When a Ga atom (with a share of the trapped electrons; neighbours O at 1.97, 2.00, 2.08 and 2.10 Å; nearest metal Ga at 2.52 Å; 1.55 Å from the defect) at an O vacancy with one H 2.2 Å away (charge -1; as H on metal; the missing O was bonded to 3 Ga; the metals nearest to the vacant site are Ga at 1.5 Å, Ga at 1.6 Å, Ga at 2.2 Å, In at 3.2 Å and Ga at 3.4 Å) in In-Ga-O in the amorphous phase (In:Ga at. ratio 1:5) is calculated with DFT (r2SCAN) (remark: not checked against measurements; a learned potential made the glass; metals trap two of the electrons, and in HSE06 such forms are almost never as stable as charge +1; without the cell's charged background, about 0.2 eV higher per unit of positive charge; with the core hole its sign may differ), the initial-state Ga 1s binding-energy shift (relative to its element's mean in the defect-free film) is 0.25 eV and the initial-state Ga 1s binding-energy shift (relative to the same atom without the defect) is -0.10 eV.
When the reaction Rh(Me-amd)(CO)2* → Rh(CO)2* + Me-amd* on Rh(111) precovered with 10.2 Si per nm² (1.57 nm² cell, Me-amd: N,N'-dimethylacetamidinate) is calculated with harmonic transition-state theory on RPBE//rev-vdW-DF2 (remark: the surface itself rearranges; may be too fast, as any rise to the separated fragments isn't counted), the log10 of the forward rate constant in s⁻¹ (200 °C) is 11.7, the log10 of the forward rate constant in s⁻¹ (300 °C) is 11.9, the log10 of the forward rate constant in s⁻¹ (400 °C) is 12.0 and the log10 of the reaction probability per collision from the gas (300 °C) is 0.0.
We ran PBEsol on rescaled r2SCAN geometries on the Pt_Ni–N_Ni pair (with N off-center) in orthorhombic NiSi (Pnma) (structure type: MnP, supercell: 96 sites, pair distance: 3.44 Å, site-to-site distance: 2.65 Å, shared host neighbors: none, N coordination: 3 Si + 1 Ni) (remark: not checked against measurements; may include binding to the vacancy beside N) and found that its binding energy (positive if they attract) is 0.324 eV.
We ran ωB97M-V//ωB97X-D3(BJ) on gaseous ScH(NMe2)2 (name: bis(dimethylamido)hydridoscandium) and found that its Sc 3d share of the extra electron's orbital in the relaxed anion is 36 %, its Sc 4s share of the extra electron's orbital in the relaxed anion is 30 %, its share of the extra electron's orbital in the relaxed anion that lies outside the free atoms' occupied shells is 28 % and its root-mean-square radius of the extra electron's orbital in the relaxed anion is 2.4 Å.
When an In atom (neighbours O at 2.09, 2.11, 2.11, 2.15 and 2.31 Å; nearest metal Ga at 3.09 Å; 4.06 Å from the defect) at an O vacancy holding one H (charge 0; as H on metal; the missing O was bonded to 2 In and 2 Ga; nearest metals Ga at 1.7 Å, Ga at 2.3 Å, In at 2.4 Å, In at 2.6 Å and Ga at 3.6 Å) in amorphous In-Ga oxide (In:Ga = 1:2) is calculated with HSE06 on r2SCAN geometries (remark: not checked against measurements; a learned potential made the glass; it may ionize in a larger cell; this method's Ga and In couplings were 30 to 70% too small in two measured radicals; the isotropic part lacks core polarization; this form is never the stable one in HSE06), the isotropic ¹¹⁵In hyperfine coupling is 105 MHz, the principal ¹¹⁵In hyperfine value (smallest in size) is 102 MHz, the principal ¹¹⁵In hyperfine value (middle in size) is 103 MHz and the principal ¹¹⁵In hyperfine value (largest in size) is 110 MHz.
When Cu(i) in zincblende SiGe (chemically ordered alloy, total spin moment of 0 μ_B in the +1 charge state and 1 μ_B in the 0 charge state) is calculated with DFT (r2SCAN) (remark: such values missed their lab check), the emission width at 0 K (electron capture at charge +1) is 0.05 eV and the emission width at 0 K (hole capture at charge 0) is 0.05 eV.
We ran harmonic transition-state theory on r2SCAN+rVV10//rev-vdW-DF2 on the elementary step cyclo[CCCH2CH2CCHCH2CH2]* → cyclo[CCCH2CH2CCCH2CH2]* + H* on the Ir(100) surface (remark: the same calculation in rev-vdW-DF2 missed its lab check on barriers) and found that its log10 of the forward rate constant in s⁻¹ (200 °C) is 11.9, its log10 of the forward rate constant in s⁻¹ (300 °C) is 12.1, its log10 of the forward rate constant in s⁻¹ (400 °C) is 12.2 and its log10 of the backward rate constant in s⁻¹ (300 °C, per site at unit coverages) is 6.4.
We ran DFT (r2SCAN) on an O atom (neighbours Ga at 1.86 Å (which has 4 O), Ga at 1.89 Å (4 O), In at 2.17 Å (4 O); 2.4 Å from the defect) at an O vacancy (charge 0; the missing O was bonded to 2 In and 1 Ga; nearest metals In at 1.4 Å, In at 2.3 Å, Ga at 2.4 Å, In at 3.1 Å and Zn at 3.2 Å) in non-crystalline InGaZnO4 formed by cooling at 3 kelvin per picosecond (remark: not checked against measurements; a learned potential made the glass; with the core hole its sign may differ) and found that its initial-state O 1s binding-energy shift (relative to its element's mean in the defect-free film) is 0.44 eV and its initial-state O 1s binding-energy shift (relative to the same atom without the defect) is 0.38 eV.
We ran LC-ωPBE-D3(BJ)/SMD//B3LYP-D4 on the aqueous cleavage of the Ge-O bond of Ge(GeH3)3-OH (a cluster model of germanium) by HF2⁻ (extra explicit waters: 3, etchant: 1 M, mechanism: associative, path: alternative to the lowest found) (remark: this method missed its lab check; rough, as a constrained structure stands in for a saddle) and found that its Gibbs energy barrier at 25 °C (largest rise from the reactants or any minimum reached first) is 52.5 kJ/mol.
We ran DD-PBE0 on HSE06 geometries on Se(N) in β-Si3N4 (charge -2, spin 1/2, on the N site with 3 Si at a mean 1.74 Å, about C1 symmetry, nucleus: Si with 4 N at 1.71 to 1.74 Å, 3.02 Å from the atom with the most spin) (remark: this charge is never the stable one; the isotropic part lacks core polarization) and found that its isotropic ²⁹Si hyperfine coupling a is -60.1 MHz and its axial ²⁹Si hyperfine coupling b (A∥ = a + 2b) is -3.14 MHz.
We ran r2SCAN with HSE06 band edges on Si(i) in monoclinic Al7BN8 (Cm) (atomically ordered alloy) (remark: a lower state may be missing; the host's gap may be too narrow; not converged with the cell's size) and found that its transition level above valence band (+2/+1) is 3.20 eV, its transition level below conduction band (+2/+1) is 1.88 eV, its transition level above valence band (+1/0) is 3.61 eV and its transition level below conduction band (+1/0) is 1.47 eV.
When the etch step (*Si)2(*SiCl)SiCl + Cl(g) → (*Si)(*SiCl)SiCl2 + *Si• (Cl• breaking the Si-Si back bond; biaxially strained by -2%) on Si(100)-(2×1) surface with every surface dimer terminated by one Cl per atom (1.14 nm² surface cell) is calculated with r2SCAN+rVV10 (remark: its electronic state is in doubt), the length of the new Si-Cl bond in the product is 2.09 Å.
We ran RPBE on r2SCAN+rVV10 geometries on a shorted metal-ferroelectric-metal structure of Pca2_1 HfO2(001) with Mo(110) as top and bottom electrodes (8 cation planes thick, bcc Mo strained to fit the film, abrupt single-domain model, polarization counted from cubic fluorite, with 1/2 O added and 1/2 H added for each outermost cation at its top interface, polarized toward the top interface) (remark: not checked against measurements) and found that its shift of the top interface's electron barrier from the stoichiometric interface's is -0.60 eV.
When the reaction HBr(g) → Br(surface) + 1/2 H2(g) on initially bare InP(110), after adsorbing 8.2 Br per nm² (1.47 nm² cell) is calculated with RPBE//r2SCAN+rVV10 (remark: r2SCAN+rVV10 missed its lab check on metals; a rebuilt layer, which a real surface needn't reach), the mean reaction energy (from zero up to this coverage) is -0.56 eV.
We ran DFT (PBEsol) on vacancy-compensated Y-doped Pca2₁ Hf0.25Zr0.75O2, Y on 6.25% of cation sites and vacancies on 1.56% of O sites (zero stress, single Zr23Hf7Y2O63 SQS, single domain, axis 1 ∥ long axis, axis 3 ∥ P (fluorite reference)) (remark: not checked against measurements) and found that its piezoelectric constant d33 is -2.3 pm/V, its piezoelectric constant d31 is -1.4 pm/V, its piezoelectric constant d32 is -3.0 pm/V, its piezoelectric constant d15 is -2.4 pm/V, its piezoelectric constant d24 is 9.1 pm/V and its piezoelectric constant d33,f of a clamped film (along c) is -3.78 pm/V.
We ran r2SCAN with half a core hole on the O atom (of those within 4 Å) whose 1s level changes most at an O vacancy (charge 0) in Ga-Zn-O in the amorphous phase (Ga:Zn at. ratio 5:1) (remark: such values missed their lab check; a learned potential made the glass; some sites include a lasting rearrangement of the glass) and found that its shift of the onset of the O K-edge absorption (relative to the same atom without the defect, highest of 32 sites) is 0.09 eV, its scatter (1σ) of the shift of the onset of the O K-edge absorption (over 32 sites) is 0.34 eV, its shift of the onset of the O K-edge absorption (relative to the same atom without the defect, mean over the 3 sites where it's bonded to 2 Ga) is -1.09 eV, its shift of the onset of the O K-edge absorption (relative to the same atom without the defect, mean over the 14 sites where it's bonded to 2 Ga and 1 Zn) is -0.46 eV, its shift of the onset of the O K-edge absorption (relative to the same atom without the defect, mean over the 7 sites where it's bonded to 3 Ga) is -0.43 eV and its shift of the onset of the O K-edge absorption (relative to the same atom without the defect, mean over the 3 sites where it's bonded to 3 Ga and 1 Zn) is -0.35 eV.
When Ti(CH3)Cl* dissociation into TiCl* and CH3* on the Si/Ti-terminated Ti5Si3(0001) surface is calculated with optB88-vdW//rev-vdW-DF2 (remark: the same calculation in rev-vdW-DF2 missed its lab check; the program warned about an electronic state), the activation barrier from the adsorbed reactant is 0.59 eV.
When the gas-phase addition of H2S to OsO4 to form OsO3(OH)(SH) is calculated with PBE0-D3(BJ)//ωB97X-D3(BJ) (remark: not checked against measurements), the reaction enthalpy at 298 K is 42.3 kJ/mol.
We ran DFT (r2SCAN) on an In atom (bonded to 5 O and 1 H; to 6 O without the defect; 2.25 Å from the defect) at an O vacancy holding two H (charge +2; as one H on metal and a hydroxyl; the missing O was bonded to 4 In; nearest metals In at 2.1 Å, In at 2.3 Å, In at 2.3 Å, In at 2.6 Å and Ga at 3.5 Å) in a-In–Ga–Zn–O with cation ratio In:Ga:Zn = 3:1:2 (remark: such values missed their lab check, which had only other elements; a learned potential made the glass) and found that its quadrupole coupling C_Q of ¹¹⁵In is 133 MHz and its field-gradient asymmetry η is 0.42.
We ran HISS on V_O–2F complex near the interface of a-HfO2 on a-In2O3 (distance from interface 1 into the amorphous HfO2: 2.0 Å) (remark: one site in one model; a lower state of another sort isn't counted; a lower structure may be missing; not checked against measurements) and found that its binding energy (positive if bound) relative to 2 free F atoms (Fermi level at the VBM of amorphous In2O3) is 4.84 eV.
We ran RPBE on r2SCAN geometries on K-for-Ti substitution in amorphous Ti42Si8N50 (averaged over sites) (remark: not checked against measurements; a learned potential made the glass) and found that its substitution energy (against bulk K and bulk Ti) is 3.36 eV.
We ran r2SCAN with half a core hole on an O atom (neighbours In at 2.07 Å (which has 5 O), In at 2.09 Å (5 O), In at 2.12 Å (5 O)) in In-Zn-O in the amorphous phase (In:Zn at. ratio 5:1) (undefected host, quenched structure no. 7, broadening width 1 eV, energies corrected to reproduce the experimental peak in ZnO) (remark: not checked against measurements; a learned potential made the glass) and found that its peak cross-section of the O K-edge absorption (1st of 3 peaks) is 0.97 Mb, its peak cross-section of the O K-edge absorption (2nd of 3 peaks) is 1.23 Mb and its peak cross-section of the O K-edge absorption (3rd of 3 peaks) is 0.51 Mb.
We ran TASK on F on N's site with added H near the interface of Al2O3 on GaN(0001) (interface 1 (Al2O3 on Ga-polar GaN(0001)), 0.4 Å into the GaN) (remark: one site in one model; the same calculation in HSE06 missed its lab check) and found that its transition level above valence band of GaN (+3/+1) is 1.21 eV.
When the elementary step SiH3CH3* ⟶ CH3* + SiH3* on CoSi2(111) (Si termination) precovered with 3.6 CO/nm² (surface cell area 1.12 nm²) is calculated with rev-vdW-DF2 (remark: this method missed its lab check on clean surfaces' barriers), the activation barrier from the adsorbed reactant is 1.67 eV, the reverse activation barrier from the separately adsorbed products is 2.15 eV, the energy of the transition state relative to the gas-phase reactant is 1.31 eV and the energy of the transition state less that on the clean surface, both relative to the gas is -0.12 eV.
We ran RPBE on r2SCAN geometries on beryllium impurity atoms dissolved in trigonal Nb2N (P-31m) (chemical-potential range limited by precipitation of the pure elements or by vacancies forming spontaneously, without other compounds as competing phases) (remark: not checked against measurements) and found that its equilibrium activation energy of diffusion as an interstitial, from its most stable site (Nb-rich) is 3.07 eV and its equilibrium activation energy of diffusion as an interstitial, from its most stable site (N-rich) is 2.99 eV.
We ran hybrid DFT (HSE06) on a P(N)-Ga(i) pair in hexagonal GaN (spin magnetic moments of 1 and 0 μB in charge states +2 and +1, respectively) (remark: one charge is never the lowest (negative U)) and found that its transition level above valence band (+2/+1) is 1.87 eV and its transition level below conduction band (+2/+1) is 1.35 eV.
We ran binary-encounter-Bethe (BEB) theory on G0W0 levels//ωB97X-D3(BJ) on gaseous PdOBr (name: bromooxopalladium) (remark: not checked against measurements) and found that its electron-impact ionization rate coefficient (Maxwellian electrons, kT = 2 eV) is 3.3e-16 m³/s, its electron-impact ionization rate coefficient (Maxwellian electrons, kT = 3 eV) is 2.7e-15 m³/s, its electron-impact ionization rate coefficient (Maxwellian electrons, kT = 5 eV) is 1.7e-14 m³/s and its electron-impact ionization rate coefficient (Maxwellian electrons, kT = 10 eV) is 8.3e-14 m³/s.
When a S(N)-Zn(Al) pair in wurtzite AlN (P6_3mc) (charge +1, spin 1/2, about Cs symmetry, nucleus: N with 4 Al at 1.89 to 1.90 Å, 2.91 Å from the atom with the most spin, mean of 2 alike) is calculated with r2SCAN on HSE06 geometries, the quadrupole coupling eQVzz/h of ¹⁴N is 0.31 MHz and the net spin on the atom (in its Voronoi cell) is 0.054 electrons.
We ran r2SCAN on r2SCAN+rVV10 geometries on an Al atom (in C2H6AlO; bonded to O and C, and to 2 O of the surface) of the adsorbed product of the step O-AlMe2* + H2O2 → O-AlMe(OMe)* + H2O (earlier: AlMe3 monomer binds at O-H and loses Me as CH4) on surface-hydroxylated (0001) α-Al2O3 (areal density of bridging OH = 15.3 nm⁻²) (coverage 0.73 × 10¹⁴ cm⁻²) (remark: the product may have lower forms) and found that its Bader charge of Al (ground state) is 2.42 e, its Bader charge of Al (with the core hole, counting its charge) is 2.75 e and its adsorbate's gain of Bader electrons with the core hole (which overstates the charge transfer) is 0.27.
We ran DFT (r2SCAN) on O interstitial defect in the vicinity of the orthorhombic Hf0.5Zr0.5O2(100)/a-SiO2 interface (1.6 Å into the orthorhombic Hf0.5Zr0.5O2 from interface 2, bonded to 2 Hf + 1 O + 1 Zr at charge +2, bonded to 1 Hf + 2 Zr at charge -2) (remark: one site in one model; its depth differs with its charge; the same calculation in HSE06 missed its lab check) and found that its effective correlation energy U (charge +1) is 0.59 eV.
We ran ωB97X-D3(BJ) on gaseous Pt((CH3)3CNH)(MeCp)(CH3)2 and found that its dipole moment is 2.52 D.
When an O atom (bonded to 1 In and 3 Zn at 1.97 to 2.22 Å) in In-Zn-O in the amorphous phase (In:Zn at. ratio 2:1) (pristine, quenched model 4) is calculated with LAK on r2SCAN geometries (remark: such values missed their lab check; a learned potential made the glass; the sign means little, as η is near 1), the quadrupole coupling C_Q of ¹⁷O is -1.80 MHz.